Y5PdIn4 [P4/mmm, tetragonal], (101) face, 13.8 Å film
functional: optB88-vdW
work function φ: 3.80 eV

ordered Cd0.5Zn0.5GeO3 [C2/c, monoclinic], (001) face, 10.6 Å film
functional: BLYP
surface energy γ: 0.88 J/m^2

Sc4In2AlN7 [C2/m, monoclinic], Sc_In (q = 0), 42-atom cell
functional: r2SCAN
average outward breathing displacement of the defect's nearest neighbours: -0.048 angstrom
largest host-atom relaxation distance: 0.066 angstrom

In4N3P [P3m1, trigonal]
functional: v2-sregTM
density of electronic states g(E) within roughly 0.4 eV on either side of the Fermi level: 0.079 states/eV per atom

CdZn2SeTe2 [I-4m2, tetragonal]
functional: PET-OMat-S (machine-learned potential)
formation energy per atom: -0.52 eV/atom

La2PbCl2 [P-3m1, trigonal], V_Cl (q = 0), 30-atom cell
functional: DD-RSH-CAM
remark: doubtful
net spin magnetic moment per cell: 0.500 μB
highest spin moment of any atom: 0.024 μB

Zr2ZnC, (001) slab, about 9 Å thick (on the ordered crystal's own axes), with Li for the outermost Zn
functional: SG4
work function φ: 3.42 eV

tetragonal scheelite BiVO4, Zr_Bi, 1 in 4
functional: PBEsol
net spin magnetic moment per cell: 1 μB
highest spin moment of any atom: 0.300 μB

VW2Si6 [C222, orthorhombic], (001) face, 19.3 Å film
functional: PET-OMAD-S (machine-learned potential)
surface energy γ: 2.04 J/m^2

YScSe2 [P4/mmm], Te substituting for Se (next to 2 Sc and 4 Y), 1 in 16
functional: LDA
remark: doubtful: it includes the strain energy of another functional's geometry
substitutional energy: 1.37 eV

Sc2TiGa9 [P4/mmm, tetragonal], Ti_Ga (q = 0) (site 3 of 4), 24-atom cell
functional: r2SCAN
average outward breathing displacement of the defect's nearest neighbours: -0.035 angstrom
largest host-atom relaxation distance: 0.072 angstrom

MgPd8 [I4/mmm]
functional: PBEsol
formation energy per atom: -0.22 eV/atom

Rb4BeP2 [R-3m, rhombohedral], (11-20) face, 11.5 Å film
functional: HSE06
average distance from each atom to its closest neighbor: 2.739 angstrom
slab thickness between the outermost nuclei: 9.065 angstrom
shortest interatomic distance: 1.990 angstrom

LaZn4 [Cmcm, orthorhombic], (100) face, 6.2 Å film
functional: PBEsol
work function φ: 3.85 eV

K2TlBr3 [Immm]
functional: MACE-MPA-0 (machine-learned potential)
VRH shear modulus G: 5.90 GPa
Young's modulus (Voigt–Reuss–Hill average): 15.61 GPa
polycrystalline Poisson's ratio ν (Hill average): 0.322
polycrystalline longitudinal elastic wave velocity v_l: 2.437 km s⁻¹
polycrystalline transverse sound velocity: 1.248 km s⁻¹
θ_D from elastic constants: 123.6 K

FeCoPdNi [P4mm, tetragonal], (110) face, 5.4 Å film
functional: HSE06
computed band gap E_g: 0.00 eV